## VRh in Pmma, on the lattice of CrRh
HSE results
theoretical VBM–CBM gap: 0.0 eV

## Na2GeN2 in I4/mmm
HSE results
theoretical VBM–CBM gap: 1.4 eV

## Ga4NP2Bi in Pmm2
sX-LDA results
theoretical VBM–CBM gap: 0.0 eV

## NaScBi2O6 in R3
WC results
theoretical VBM–CBM gap: 0.8 eV

## Rb2SeBr4I2 in C2/m
evGW0@r2SCAN results
theoretical VBM–CBM gap: 2.8 eV

## ordered Zn0.5Cd0.5O2 in P21/c
DSH results
remark: doubtful: the step to a band edge, which was taken from another method's bands, may not hold here
theoretical VBM–CBM gap: 5.1 eV

## BaTiP2 in C2/m
HSE results
theoretical VBM–CBM gap: 0.0 eV

## Mg2RuGa3 in R-3m
HSE12 results
theoretical VBM–CBM gap: 0.0 eV

## ZnAlSiN3 in P21
HSE results
theoretical VBM–CBM gap: 4.9 eV

## AlB3P4 in Cm, +1.6% biaxial strain in the (010) plane
M06-SX results
theoretical VBM–CBM gap: 1.0 eV

## Cd2Zr3O8 in C2/m, -1.6% uniaxial strain along [001]
HSE results
theoretical VBM–CBM gap: 4.9 eV

## InGaBP3 in Cm
CAM-B3LYP results
theoretical VBM–CBM gap: 3.9 eV